Calculated properties

Crystal & System & Functional & Remark & Result \\
\hline
bare Si(100), with buckled dimers (p(2×2)) & surface Si atom (bonded to 3 Si, and to I of the adsorbate; 0.5 Å below the adsorbate-free surface's top heavy atom) beside intact adsorbed SiI4, coverage 0.85 per nm² & r2SCAN ΔSCF on r2SCAN+rVV10 geometries & its lab check passed, but had no case like this; at best metastable, as a reacted form is lower & Si 2p3/2 core-level binding energy (CLBE, from the surface's pre-adsorption vacuum level, aligned to one measured peak) 104.84 eV; EB(Si 2p3/2) − EB(substrate Si 2p3/2) 0.59 eV; Si 2p3/2 BE shift from the substrate line (initial-state part only) 0.70 eV; relaxation contribution to the Si 2p3/2 chemical shift with respect to the substrate peak -0.11 eV \\
dried amorphous SiO2, with strained, exposed Si and 1.4 free OH per nm² & surface Si atom (bonded to 4 O, and to O of the adsorbate; 1.5 Å below the adsorbate-free surface's top heavy atom) beside intact adsorbed CF3COOH, coverage 0.69 per nm² & HSE06 ΔSCF on r2SCAN+rVV10 geometries & its lab check passed, but had no case like this; one small patch, and a learned potential made the glass; the surface is metastable, as it has a lower form; at best metastable, as a reacted form is lower & Si 2p3/2 core-level binding energy (CLBE, from the surface's pre-adsorption vacuum level, aligned to one measured peak) 109.58 eV; EB(Si 2p3/2) − EB(substrate Si 2p3/2) 0.73 eV \\
bare NiSi(010), in the setting Pnma, whose b is the shortest axis & surface Si atom (bonded to 4 Ni and Si, and to O of the adsorbate; 0.1 Å below the adsorbate-free surface's top heavy atom) beside reacted Cr(CO)6 (split into C5CrO5 (on Ni and Si) and CO (on Ni)), coverage 0.89 per nm² & r2SCAN ΔSCF on r2SCAN+rVV10 geometries & its lab check passed, but had no case like this; the thin slab distorts; the surface is metastable, as it has a lower form; other products may be lower & Si 2p3/2 core-level binding energy relative to EF (calibrated against one experimental peak) 100.05 eV; EB(Si 2p3/2) − EB(substrate Si 2p3/2) 0.48 eV; Si 2p3/2 BE shift from the substrate line (initial-state part only) 0.39 eV; relaxation contribution to the Si 2p3/2 chemical shift with respect to the substrate peak 0.09 eV \\
amorphous Si₃N₄ (NH₂: 4.3 nm⁻², NH: 4.3 nm⁻²) & surface Si atom (bonded to 3 N, and to O of the adsorbate; 2.3 Å below the adsorbate-free surface's top heavy atom) beside reacted O2 (split into O (on N) and O (on Si)), surface coverage 0.86 nm⁻² & HSE06 ΔSCF on r2SCAN+rVV10 geometries & its lab check passed, but had no case like this; one small patch, and a learned potential made the glass; the surface is metastable, as it has a lower form; other products may be lower & Si 2p3/2 core-level binding energy (CLBE, from the surface's pre-adsorption vacuum level, aligned to one measured peak) 105.19 eV; EB(Si 2p3/2) − EB(substrate Si 2p3/2) -0.08 eV \\
(111)-oriented CoSi₂ with a bare surface ending in the atomic planes Si, Co, Si & surface Si atom (bonded to 3 Co and 2 Si, and to Cl and Zr of the adsorbate; level with the adsorbate-free surface's top heavy atom; one of 2 alike) beside intact adsorbed ZrCl4, surface coverage 0.91 nm⁻² & RPBE ΔSCF on r2SCAN+rVV10 geometries & its lab check passed, but had no case like this; at best metastable, as a reacted form is lower & Si 2p3/2 core-level binding energy relative to EF (calibrated against one experimental peak) 99.52 eV; EB(Si 2p3/2) − EB(substrate Si 2p3/2) 0.03 eV \\